DFT results

[hybrid DFT (HSE06)] potassium manganese bromide (KMn₂Br₇) in Cmmm (remark: not the ground state; doubtful): hole eff. mass (directional harmonic avg.) = 0.805 m0